Calculated properties

Q: What does SevenNet-0 (machine-learned potential) give for the (0001) surface of Mn3Ga in P63/mmc (8.1 Å film)?
A: The surface energy γ is 1.67 J m⁻².